Simulation summary

SrHgO2 in Pnma; MACE-MPA-0 (machine-learned potential); E_form: -1.65 eV atom⁻¹
rhombohedral ordered Ga0.2Sc0.4In0.4N in No. 160; PET-OMAD-S+D3(BJ) (machine-learned potential); E_form: -0.89 eV atom⁻¹
tetragonal ordered Ba0.5Ca0.5HfO3 in No. 121; GGA-PBEsol (remark: doubtful); E_form: -3.46 eV atom⁻¹
tetragonal K2NaBiF6 in No. 123; PET-MAD-S 1.6 (machine-learned potential); E_form: -2.78 eV atom⁻¹